Simulation summary

Within DFT-r2SCAN, 3C-aluminium nitride is found to have an a of 4.370 Å. In experiments on it, a = 4.373 Å (zincblende).
Within DFT-HSE06, a (100)-cut slab of HgTlCl (approximately 9 Å thick, indexed in the unit cell of the ordered structure) is found to have a calculated minimum direct energy gap of 2.209 eV.
Within DFT-r2SCAN, a Sb-for-Se substitution (Sb_Se) (site 3 of 4) in TiSnS2Se2 [P3m1, no. 156] (substituted fraction x = 1/16) is found to have a calculated electronic gap between occupied and empty levels of 0.000 eV.
Within DFT-PBEsol, a neutral C interstitial defect (C_i) in La2ScPt4Ga3 [P-4m2, no. 115] (30 atoms/cell) is found to have a DOS near EF (about ±0.4 eV) of 0.587 states/eV per atom.